According to r²SCAN+rVV10 and r²SCAN, monoclinic C$_{10}$H$_{24}$BrN$_{2}$NaO$_{5}$ (C2) has a strongest infrared line of 3459 cm-1, a strongest infrared line's intensity of 1931 km/mol, a total infrared intensity of 8234 km/mol and a highest polar longitudinal frequency of 3475 cm-1. According to r²SCAN+rVV10 and r²SCAN, Ba3B2S6 (C2/c) has a strongest infrared line of 846 cm-1, a strongest infrared line's intensity of 978 km/mol, a total infrared intensity of 4179 km/mol and a highest polar longitudinal frequency of 873 cm-1. At the r²SCAN and HSE06 level, trigonal Ru$_{2}$Sr$_{4}$O$_{9}$ (P321) shows a strongest infrared line of 675 cm-1, a strongest infrared line's intensity of 2004 km/mol, a total infrared intensity of 11564 km/mol and a highest polar longitudinal frequency of 777 cm-1. At the r2SCAN meta-GGA level, cubic NbGaBa$_{2}$O$_{6}$ (Fm$\bar{3}$m) shows a strongest infrared line of 205 cm-1, a strongest infrared line's intensity of 7521 km/mol, a total infrared intensity of 12083 km/mol and a highest polar longitudinal frequency of 678 cm-1. According to r²SCAN+rVV10 and r²SCAN, HgCdAsBr (Pmma) has a strongest infrared line of 242 cm-1, a strongest infrared line's intensity of 80.3 km/mol, a total infrared intensity of 358 km/mol and a highest polar longitudinal frequency of 253 cm-1. According to PBEsol+U, monoclinic FeO (C2/m) has a strongest infrared line of 390 cm-1, a strongest infrared line's intensity of 563 km/mol, a total infrared intensity of 1329 km/mol and a highest polar longitudinal frequency of 621 cm-1. When FeO (rocksalt, Fm-3m) is measured, the zone-centre LO phonon is 16 THz, or 534 cm⁻¹ (nonstoichiometric Fe1-xO, infrared). At the r2SCAN meta-GGA level, orthorhombic TiSrSi$_{2}$O$_{7}$ (Cmcm) shows a strongest infrared line of 951 cm-1, a strongest infrared line's intensity of 2172 km/mol, a total infrared intensity of 8894 km/mol and a highest polar longitudinal frequency of 1304 cm-1. At the r2SCAN meta-GGA level, PtP2O7 (P21/c) shows a strongest infrared line of 1005 cm-1, a strongest infrared line's intensity of 1914 km/mol, a total infrared intensity of 10623 km/mol and a highest polar longitudinal frequency of 1185 cm-1. At the r²SCAN+U and HSE06 level, triclinic Mo$_{2}$CrLiO$_{8}$ (P$\bar{1}$) shows a strongest infrared line of 650 cm-1, a strongest infrared line's intensity of 2801 km/mol, a total infrared intensity of 10990 km/mol and a highest polar longitudinal frequency of 1019 cm-1. At the r2SCAN meta-GGA level, triclinic UCa$_{4}$K$_{2}$Si$_{4}$O$_{16}$ (P$\bar{1}$) shows a strongest infrared line of 953 cm-1, a strongest infrared line's intensity of 2409 km/mol, a total infrared intensity of 18904 km/mol and a highest polar longitudinal frequency of 1099 cm-1. At the PBEsol+U level, monoclinic RhZnY$_{2}$O$_{6}$ (P2$_{1}$/c) shows a strongest infrared line of 457 cm-1, a strongest infrared line's intensity of 1265 km/mol, a total infrared intensity of 9226 km/mol and a highest polar longitudinal frequency of 636 cm-1. According to r²SCAN+U and HSE06, triclinic CrIn$_{2}$F$_{6}$ (P$\bar{1}$) has a strongest infrared line of 372 cm-1, a strongest infrared line's intensity of 625 km/mol, a total infrared intensity of 2625 km/mol and a highest polar longitudinal frequency of 584 cm-1. According to r2SCAN meta-GGA, orthorhombic ZnSrOSe (Cmc2$_{1}$) has a strongest infrared line of 334 cm-1, a strongest infrared line's intensity of 360 km/mol, a total infrared intensity of 1680 km/mol and a highest polar longitudinal frequency of 579 cm-1. At the r2SCAN meta-GGA level, alpha-Mo$_{3}$Bi$_{2}$O$_{12}$ shows a strongest infrared line of 544 cm-1, a strongest infrared line's intensity of 3407 km/mol, a total infrared intensity of 20455 km/mol and a highest polar longitudinal frequency of 981 cm-1. According to r2SCAN meta-GGA, trigonal TaCaAsO$_{6}$ (P$\bar{3}$1c) has a strongest infrared line of 480 cm-1, a strongest infrared line's intensity of 3081 km/mol, a total infrared intensity of 7854 km/mol and a highest polar longitudinal frequency of 736 cm-1. According to r²SCAN+rVV10 and r²SCAN, RbSbS2 (P-1) has a strongest infrared line of 123 cm-1, a strongest infrared line's intensity of 386 km/mol, a total infrared intensity of 1287 km/mol and a highest polar longitudinal frequency of 365 cm-1.